Computed values

Q: What does HSE06+D3 give for In2TiF6 (P-3m1, trigonal)?
A: The calculated band-gap energy is 1.20 eV.

Q: What does r2SCAN give for YMg2In3 (Cmmm, orthorhombic)?
A: The total magnetic moment per atom is 0.00 μ_B/atom.